Calculated properties

Within PBEsol, a neutral C vacancy (site 5 of 5) in Ge5Si2C5 in Pm (24-atom cell) is found to have a near-Fermi-level density of states (DOS, window half-width ≈ 0.4 eV) of 0.152 states/eV per atom.